DFT results

## D019 MoIr₃, no grain boundaries, completely diffuse surface scattering, orientation average
RPBE + a Boltzmann size-effect model results
remark: not checked against measurements; its bulk resistivity comes from a calculation that missed its lab check
square-wire resistivity at 295 K (5 nm wide): 35.1 μΩ cm
square-wire resistivity at 295 K (10 nm wide): 25.2 μΩ cm
square-wire resistivity at 295 K (20 nm wide): 20.3 μΩ cm
square-wire resistivity at 295 K (50 nm wide): 17.4 μΩ cm

## the gas-phase dissociative ionization e⁻ + GeCl4(NHMe2) → GeCl3(NHMe2)⁺ + Cl + 2 e⁻
ωB97M-V//ωB97X-D3(BJ) results
remark: not checked against measurements
thermochemical threshold energy at 0 K: 9.38 eV

## interstitial O near the interface of amorphous Al2O3 on amorphous InGaZnO4, 5.0 Å into the amorphous Al2O3 from interface 2, bonded to 2 Al + 1 O at charge 0, bonded to 3 Al at charge -2
hybrid DFT (HSE06) results
remark: one site in one model; this method missed its lab check
transition level above valence band of amorphous InGaZnO4 (0/-2): 2.13 eV
transition level below conduction band of amorphous InGaZnO4 (0/-2): 0.49 eV
transition level above valence band of amorphous Al2O3 (0/-2): 1.83 eV
transition level below conduction band of amorphous Al2O3 (0/-2): 3.61 eV

## pre-reactive complex for gas-phase ligand exchange between MoO₂F₂ and AlH₃ to form MoH(O)₂F and AlH₂F, S = 0
ωB97X-D3(BJ) results
Al-F distance (bond that the reaction forms): 3.78 Å
Al-F Mayer bond order (bond that the reaction forms): 0.00

## α-cristobalite SiO₂(101) surface with 4.9 single silanol groups per nm², adsorbed product of the step O-H* + RuCpEt(CO)2 → O-Ru(C5H5)(CO)2* + C2H6, coverage = 0.61/nm2
r2SCAN on r2SCAN+rVV10 geometries results
remark: the product may have lower forms
shift of the vacuum level by the adsorbate (relative to the adsorbate-free surface): -0.91 eV

## reaction Ir(acac)(CO)2* + O* → Ir(CO)2* + CH3C(O)2CHC(CH3)O* on Ir(211), acac: acetylacetonate
rev-vdW-DF2 results
remark: this method puts whole depositions too far uphill
reaction energy (each species adsorbed separately): 0.47 eV

## tungstenite (tungsten disulfide) (space group #194), As substituting for S
r2SCAN+rVV10 with HSE06 band edges results
remark: this method missed its lab check
highest stable charge: 0.00 e
lowest stable charge: -1 e

## TaSi₂ (tantalum disilicide) (space group #180), Cu diffusion via vacancies, substitutional on the Ta site, paired with V_Ta
PBEsol on r2SCAN geometries results
remark: not checked against measurements
solute-vacancy binding energy (positive if they attract): 0.11 eV

## reaction SiHBr* → SiH* + Br* on Si-terminated ZrSi2(021) (axes c < a < b)
RPBE//rev-vdW-DF2 results
activation barrier from the adsorbed reactant: 0.43 eV

## a-HfO₂/a-SiO₂ stack, O atom (bonded to 3 Hf at 1.97 to 2.09 Å; 3.8 Å from the defect's centre; 3.2 Å into the amorphous HfO2 from the interface) at an O vacancy (charge +1; spin moment 1 μB; 5.5 Å into the amorphous HfO2 from the interface) in a stack
PBEsol ΔSCF on HSE06 geometries results
remark: atoms' shifts narrowly missed their lab check; one small model of the interface; the mean of any spin-split line
core-level O 1s binding-energy shift (relative to the mean line inside the amorphous HfO2 without the defect): -0.04 eV

## the aqueous conversion of [Fe(HCO3)(OH)(H2O)4]⁺ (octahedral, sextet, ligand bound by 1 O, protonated at O) to [Fe(CO3)(H2O)4]⁺ (octahedral, sextet, ligand bound by 2 O), balanced by liquid water; ligand, in any protonation state: carbonate
PBE0-D3(BJ)/SMD//B3LYP-D4 with no outer waters results
remark: not checked against measurements
standard Gibbs energy change at 25 °C: 7.4 kJ/mol

## adsorbed SiCl₂ on Co/Si-terminated CoSi(100)
r2SCAN+rVV10//rev-vdW-DF2 results
remark: the same calculation in rev-vdW-DF2 missed its lab check on binding energies; the slab's lower magnetic state isn't used
harmonic free energy of adsorption at 10 Pa (200 °C): -1.57 eV
harmonic free energy of adsorption at 10 Pa (300 °C): -1.31 eV
harmonic free energy of adsorption at 10 Pa (400 °C): -1.05 eV